{"formula": "Cl ingress at the Al-terminated (110) face of Al3Ta", "case": "1.4 Cl atoms/nm², from its most stable site on the surface to that 2.15 to 5 Å deep", "xc": "BEEF-vdW + harmonic transition-state theory on rescaled rev-vdW-DF2 geometries and vibrations", "remark": "not checked against measurements; rough, as the saddle is mainly a motion of other atoms; the saddle leads to a state with a displaced host atom", "log10 of the rate coefficient in 1/s at 200 °C": -65.7, "log10 of the rate coefficient in 1/s at 300 °C": -52.1, "log10 of the rate coefficient in 1/s at 400 °C": -42.6}